Simulation summary

TaNbC in P3m1, (11-20) surface, 7.8 Å film by PBEsol => workfunction 3.56 eV
TiTaAl4 in Amm2 by r2SCAN+SOC (remark: doubtful: it includes the strain energy of another functional's geometry) => ΔEf -0.38 eV/atom
In2SeS in R3m, sheet, 1 layer by r2SCAN+rVV10 (remark: doubtful) => CBM depth below vacuum 4.24 eV
ordered Zr₁.₅Ti₀.₅N(010) slab in Amm2, #38, 3.8 Å film by PBE => DOS near EF (about ±0.2 eV) 0.912 states/eV per atom
cesium hexabromoplatinate(IV) (Cs₂PtBr₆), (110) thin film, about 8 Å thick (on the ordered crystal's own axes), with I for the outermost Br by PBE => average nearest-neighbour interatomic distance 2.824 angstrom, thickness between the outermost atoms 7.752 angstrom, nearest-neighbour separation between a substitutional atom and the host film 2.663 angstrom
LuInAl₂O₆ in R3, #146 by PBEsol => average ε∞ 4.116, orientationally averaged refractive index in the long-wavelength limit 2.029, optical birefringence (extraordinary minus ordinary) -0.059
In₃GaTeSe₃ in P3m1, #156, neutral In_Ga center, 32-atom cell, from the pure elements by PBE+D3(BJ) => formation enthalpy 0.19 eV
ordered Ge₁.₅Si₁.₅N₄ in R3, #146, O_N center (next to 3 Si), 1 in 16 by SevenNet-0 (machine-learned potential) => substitution energy E_sub -1.45 eV